Calculated properties

am-InGaZnO4, Ga atom (bonded to 4 O; to 5 O without the defect; 2.30 Å from the defect) at an O vacancy (charge +2; the missing O was bonded to 1 In, 1 Ga and 1 Zn; nearest metals Ga at 2.3 Å, In at 2.5 Å, Zn at 2.7 Å, Ga at 2.7 Å and Ga at 3.2 Å) | LAK on r2SCAN geometries (remark: such values missed their lab check; a learned potential made the glass) | nuclear quadrupole coupling constant C_Q of ⁷¹Ga 15.7 MHz
AlCl3 adsorbed on bare α-quartz SiO2(0001), closed by siloxane bridges, coverage 0.70 per nm², intact | RPBE-D3//r2SCAN+rVV10 (remark: not checked against measurements) | ΔE_ads relative to ½ Al2Cl6(g) 0.01 eV
bare Ru(0001), surface Ru atom (bonded to 9 Ru, and to C of the adsorbate; level with the adsorbate-free surface's top heavy atom; one of 3 alike) beside reacted Hf(MeCp)2Me(OMe) (split into C13H17HfO (on Ru) and CH3 (on Ru)), coverage 0.63 per nm² | PBEsol ΔSCF on r2SCAN+rVV10 geometries (remark: its lab check passed, but had no case like this; other products may be lower) | Ru 3d5/2 BE (vs. EF, one-point calibration to experiment) 279.73 eV | Ru 3d5/2 chemical shift referenced to the substrate's own Ru 3d5/2 line -0.27 eV
hydroxylated monoclinic HfO2(-111) with terminal and bridging OH densities of 2.3 and 2.3 nm⁻² respectively, band of the bend of OH bonded to Hf (mixed with the torsion of OH bonded to Hf; the higher in wavenumber of 2 such; one mode per cell) at the reacting site after the step Mo(CO)6 → Mo(CO)5* + CO, computational cell 1.3 nm² in area | GGA-PBEsol (remark: not checked against measurements; the product may have lower forms) | IR band intensity per simulation cell (electric field along the surface normal) 8.3 km/mol
c-Si, Os interstitial defect (Os(i)), most favourable atomic arrangement for each defect charge | r²SCAN | principal value of the isotropic elastic dipole tensor, P, for q = +2 and EF = E_VBM (positive = expansive) 1.5 eV